Simulation summary

Task: estimate the r2SCAN result for ZrInSi₂ (space group P4/mmm) (keeping the ZrInAl₂ lattice).
Answer: ρλ figure of merit for c-axis transport 10.02 10⁻¹⁶ Ω m²

Q: What does PBEsol give for LuPd2Ge2 (space group I4/mmm)?
A: The ρλ figure of merit for c-axis transport is 7.453 10⁻¹⁶ Ω m².

Q: What does r2SCAN give for Au₃ZnGa₂ (space group P4/mmm) (keeping the Ir₃ZnGa₂ lattice)?
A: The ρλ figure of merit for c-axis transport is 11.21 10⁻¹⁶ Ω m².

Q: What does PBEsol give for ScNiGe (space group P63mc) (on the lattice of ScNiSn)?
A: The ρλ figure of merit for c-axis transport is 7.580 10⁻¹⁶ Ω m².

Q: What does PBEsol give for PtAu (space group P4/mmm) (3 + 3 superlattice)?
A: The ρλ figure of merit for c-axis transport is 11.16 10⁻¹⁶ Ω m².

Task: estimate the PBEsol result for Ca₂AgZn₃ (space group R-3m).
Answer: ρλ figure of merit for c-axis transport 15.12 10⁻¹⁶ Ω m²

Task: estimate the PBEsol result for Ti5Mo (space group P4/mmm).
Answer: ρλ figure of merit for c-axis transport 13.90 10⁻¹⁶ Ω m²

Task: estimate the PBEsol result for CaCd₂GeSi (space group I4mm).
Answer: ρλ figure of merit for c-axis transport 9.400 10⁻¹⁶ Ω m²

Q: What does r2SCAN give for Sr₂IrAgC (space group P4/mmm)?
A: The ρλ figure of merit for c-axis transport is 8.223 10⁻¹⁶ Ω m².

Task: estimate the r2SCAN result for PtAg₅ (space group P4/mmm).
Answer: ρλ figure of merit for c-axis transport 12.98 10⁻¹⁶ Ω m²

Task: estimate the PBEsol result for HfCdZn4 (space group P4/mmm).
Answer: ρλ figure of merit for c-axis transport 19.06 10⁻¹⁶ Ω m²

Q: What does r2SCAN give for NiCuAs (space group P4/nmm)?
A: The ρλ figure of merit for c-axis transport is 9.287 10⁻¹⁶ Ω m².

Q: What does r2SCAN give for Mg₄ZnSn (space group P4/mmm)?
A: The ρλ figure of merit for c-axis transport is 18.77 10⁻¹⁶ Ω m².

Task: estimate the PBEsol result for La₂ScSnN (space group P4/mmm).
Answer: ρλ figure of merit for c-axis transport 12.72 10⁻¹⁶ Ω m², VRH Poisson's ratio 0.282, longitudinal sound velocity v_l (polycrystalline) 4.666 km s⁻¹, transverse sound velocity v_t of the polycrystalline aggregate 2.570 km s⁻¹ and Debye temperature (elastic) 299.3 K

Task: estimate the r2SCAN result for Mg₅In (space group P-62m).
Answer: ρλ figure of merit for c-axis transport 9.973 10⁻¹⁶ Ω m²

Q: What does PBEsol give for PtCuIn₄ (space group I422)?
A: The ρλ figure of merit for c-axis transport is 10.38 10⁻¹⁶ Ω m², the VRH Poisson's ratio is 0.373, the longitudinal sound velocity v_l (polycrystalline) is 3.600 km s⁻¹, the transverse sound velocity v_t of the polycrystalline aggregate is 1.617 km s⁻¹ and the Debye temperature (elastic) is 201.9 K.